beta-Si3N4 (P63/m), interstitial Rh, charge +2, spin 1/2, about Ci symmetry, nucleus: Rh with 6 N at 2.29 to 2.49 Å, part of the defect and with the most spin | r²SCAN on HSE06 geometries (remark: transition-metal guests' couplings missed their lab check; the orbital term is left out, and may be large) | A_iso(¹⁰³Rh) 58.8 MHz | anisotropic ¹⁰³Rh hyperfine constant b (A∥ = a + 2b) -17.8 MHz